Calculated properties

Sc3RuC4/diamond(110) interface / r²SCAN with HSE06 band edges (remark: this method failed its lab check) / electron injection barrier: 4.19 eV / hole injection barrier: 1.11 eV
CaAl2/ZnO(000-1) interface / r²SCAN with HSE06 band edges (remark: this method failed its lab check) / electron injection barrier: -0.05 eV / hole injection barrier: 2.55 eV
Zr3Au on AlN(000-1) / r²SCAN with HSE06 band edges (remark: this method failed its lab check) / electron injection barrier: 1.13 eV / hole injection barrier: 4.48 eV
HfIr3 on Si(110) / r²SCAN with HSE06 band edges (remark: this method failed its lab check) / electron injection barrier: 0.46 eV / hole injection barrier: 0.66 eV
monolayer HfSe2 on Ca2N / r²SCAN+rVV10 with HSE06 band edges (remark: this method failed a lab check: a barrier's change between two contacts, against spectra) / electron injection barrier: 0.067 eV / hole injection barrier: 1.069 eV
NiB(111)/Sb2S3(101) Schottky contact / r²SCAN+rVV10 with HSE06 band edges (remark: this method failed a lab check: a barrier's change between two metals on one substrate) / electron injection barrier: 0.59 eV / hole injection barrier: 1.20 eV
Pd(111)/Sr2SnS4(010) Schottky contact / r²SCAN+rVV10 with HSE06 band edges (remark: this method failed a lab check: a barrier's change between two metals on one substrate) / electron injection barrier: 1.28 eV / hole injection barrier: 2.31 eV
NiSb on AlP(001) / r²SCAN with HSE06 band edges (remark: this method failed a lab check: a barrier's change between two contacts on one III–V crystal; this method failed a lab check: a barrier's change between two nitrides or other such compounds on Si or Ge) / electron injection barrier: 0.84 eV / hole injection barrier: 1.42 eV